(100) Ni<sub>2</sub>MnGa surface in I4/mmm, d<sub>slab</sub> = 7.6 Å by GGA-PBE → surface energy per unit area 1.7 J m-2
(110) NbNiSi surface in F-43m, d<sub>slab</sub> = 7.9 Å by DFT-LDA → density of states N(E) averaged over approximately E<sub>F</sub> ± 0.2 eV 0.441 states/eV per atom